compound, space group, system, method, remark, result
gaseous ZnC10H23NO in the saturated vapor over solid Zn2(C8H18NO)2(Et)2 (C8H18NO has SMILES CC(CN(C)C)C(C)(C)[O-]), -, "molecular crystal, space group P21/c, 2 formula units per primitive cell", PBE0-D4//rev-vdW-DF2, "the same calculation in rev-vdW-DF2 missed its lab check on differences between like compounds; melting and decomposition are ignored; this method overstates metal-organics' vapor pressures, on average over tenfold", mole fraction (at the temperature where the vapor pressure is 1 Torr) 2.8e-06
monoclinic HfO₂, "P2₁/c, #14", "defect pair of the F interstitial and F incorporated on the O sublattice (Fᵢ–F_O), charge -1, spin 1/2, on the O site with 3 Hf at a mean 2.08 Å, about C1 symmetry, nucleus: F with 3 Hf at 2.19 to 2.65 Å, 1 F at 2.23 Å and 3 O at 2.35 to 2.47 Å, part of the defect, 2.65 Å from the atom with the most spin", r²SCAN on HSE06 geometries, -, net spin on the atom (in its Voronoi cell) 0.006 electrons
amorphous In-Zn oxide (In:Zn = 1:2), -, "Zn atom (bonded to 4 O at 1.95 to 2.00 Å) (the higher in coupling of 2 such), defect-free, quenched sample 1", r²SCAN, "such values missed their lab check; a learned potential made the glass; the sign means little, as η is near 1", quadrupole coupling C_Q of ⁶⁷Zn 10.6 MHz; field-gradient asymmetry η 0.91
GaInO₄Zn, "R3m, #160", "Sb incorporated on the In sublattice (Sb_In), ordered model, charge +2, no free-carrier scattering, 1e20 defects/cm³, averaged over directions", PBEsol (partly with r²SCAN force constants) + T-matrix and Boltzmann transport, "the same calculation in r2SCAN missed its lab check on dopants that give free carriers; the defect's scattering is probably a little low; the real, disordered material conducts heat much less well", lattice thermal conductivity at 300 K (free paths limited by boundaries to 20 nm) 5.03 W/(m K); lattice thermal conductivity at 300 K (free paths limited by boundaries to 100 nm) 8.79 W/(m K); lattice thermal conductivity at 300 K (free paths limited by boundaries to 1000 nm) 14.9 W/(m K)
a-In–Ga–Zn–O with cation ratio In:Ga:Zn = 2:1:1, -, "O atom (bonded to 1 In, 2 Ga and 1 Zn; 3.06 Å from the defect) at an O vacancy holding one H (charge +1; as H on metal; the missing O was bonded to 2 Ga and 1 Zn; nearest metals Ga at 1.9 Å, Zn at 1.9 Å, Ga at 2.4 Å, Ga at 2.4 Å and Ga at 3.4 Å)", r²SCAN, "not checked against measurements; a learned potential made the glass; without the cell's charged background, about 0.2 eV higher per unit of positive charge; with the core hole its sign may differ", initial-state O 1s binding-energy shift (relative to its element's mean in the defect-free film) 0.80 eV; initial-state O 1s binding-energy shift (relative to the same atom without the defect) 0.05 eV
C₂H₆(ads) → C₂H₅(ads) + H(ads) on Si-terminated tetragonal MoSi₂(112), -, -, harmonic transition-state theory on optB88-vdW//rev-vdW-DF2, the same calculation in rev-vdW-DF2 missed its lab check on barriers, "log10 of the forward rate constant in s⁻¹ (200 °C) -2.7; log10 of the forward rate constant in s⁻¹ (300 °C) -0.3; log10 of the forward rate constant in s⁻¹ (400 °C) 1.4; log10 of the backward rate constant in s⁻¹ (300 °C, per site at unit coverages) -5.9; log10 of the reaction probability per collision from the gas (300 °C) -11.8"
a free-standing (001) film of 2 cation layers cut from antipolar orthorhombic (Pbca) Hf0.5Zr0.5O2, -, "indexed on a 10.0 × 5.2 × 5.1 Å cell, Hf and Zr in alternate planes, bare", r²SCAN+rVV10, "this method missed its lab check; the film left that phase as it relaxed, and what it became depends on the search", change from the bulk in the spacing between cation layers 1 and 2 (counted from the face with the higher vacuum level) 3.4 %
gaseous InMe(SH)⁻, -, anion of: methyl(sulfanyl)indium, ωB97M-V//ωB97X-D3(BJ), -, ground-state spin multiplicity 1